First-principles data

rhombohedral intermetallic Mg2Al3Sn (R-3m) / DFT-r2SCAN / volume 20 Å³ per atom
YCr3(BO3)4 (R32) / r2SCAN+U / volume 10 Å³ per atom
orthorhombic intermetallic Hf3Ti2In (Cmmm) / DFT-r2SCAN / volume 21 Å³ per atom
monoclinic barium copper rhodium oxide (Ba2CuRhO6) (C2/m) / DFT-r2SCAN / volume 13 Å³ per atom
rhombohedral magnesium platinum oxide (MgPtO3) (R3c) / DFT-r2SCAN / volume 10 Å³ per atom
rhombohedral sodium lithium indium chloride (NaLi2InCl6) (R3) / DFT-r2SCAN / volume 22 Å³ per atom
monoclinic palladium indium antimonide (Pd8InSb2) (C2/m) / DFT-r2SCAN / volume 17 Å³ per atom
orthorhombic lanthanum aluminum silicide (La2AlSi3) (Imm2) / DFT-r2SCAN / volume 22 Å³ per atom
tetragonal EuHI (P4/nmm) / r2SCAN+rVV10 / volume 25 Å³ per atom
BaCu2Ga5 (Immm) / DFT-r2SCAN / volume 19 Å³ per atom
RaFeIO6 (P312) / DFT-r2SCAN / volume 16 Å³ per atom
rhombohedral intermetallic MgPt3Ga3 (R-3) / DFT-r2SCAN / volume 16 Å³ per atom